{"compound": "vacuum-separated ZrO2 (111) slab containing 5 cation planes and constructed from the cubic structure (space group Fm-3m)", "system": "adsorbate density 4 H2O/45 Å² on each face", "method": "PBEsol on r²SCAN+rVV10 geometries", "remark": "the same calculation in r2SCAN+rVV10 missed its lab check; the film left that phase as it relaxed, and what it became depends on the search; the bare film was held to its symmetry", "energy change from the bare film (per H2O taken up, negative if favorable) [eV]": -1.115}